Computed values

According to HSE06+D3, Al2SiS (space group I-42d) has a volume of 21 Å³/atom. According to HSE06+D3, ZnInAlTe4 (space group I-4) has a calculated band gap of 1.8 eV. According to r2SCAN meta-GGA, Ba3SrNb2O9 (space group P-3m1) has a magnetic moment of 0.0 μB/atom. According to r2SCAN meta-GGA, Li4Ta3NbO12 (space group R3) has a magnetic moment of 0.0 μB/atom. At the r2SCAN meta-GGA level, langasite-type Ba3Zn3(TeO6)(PO4)2 shows a shear modulus of 37 GPa and a Young's modulus of 97 GPa. At the r2SCAN+rVV10 level, Ga2BiP (space group I-42d) shows a magnetic moment of 0.0 μB/atom. At the r2SCAN meta-GGA level, a (01-1)-oriented KCa7(O2)8 surface (space group P1) shows a surface energy of 0.6 J/m2. At the G₀W₀@r2SCAN, with the vacuum from r2SCAN level, a (010)-oriented BaPbTi2O6 surface (space group Amm2) (remark: a learned potential puts a cut that couldn't be used 0.17 J/m² lower) shows an electron affinity by G0W0 of 2.86 eV and an ionisation energy by G0W0 at the most stable face of 6.50 eV. At the r2SCAN meta-GGA level, double perovskite Ca2InOsO6 shows a formation energy of -2.2 eV/atom. At the r2SCAN+rVV10 level, Hf6BeSb2 (space group P-62m) shows a surface energy of the lowest termination of the easiest face of 1.60 J/m² and a work function of the lowest termination of the easiest face of 4.07 eV. According to r2SCAN meta-GGA, a boron interstitial in Fe5AlSi4 (space group P4/mmm) has a binding energy of one added B atom of -2.64 eV, a volume that one added B atom takes up of 10.6 Å³ and a change of the cell's net moment with one B atom added of 0.00 μB. At the r2SCAN+rVV10 level, Ca3AsN (space group Pnma) shows a density of 3.29 g/cm³, an energy above competing phases of -139 meV/atom and a cohesive energy of 4.23 eV/atom.